| compound | symmetry | method | phonon-limited resistivity at 77 K by Ziman's formula in r2SCAN, with any correction for spin-orbit coupling [μΩ cm] |
|---|---|---|---|
| Hf3GaC2 | P63/mmc | the Boltzmann equation for a metal (r2SCAN, scaled by Ziman's formula, with PBEsol's spin-orbit correction) | 4.03 |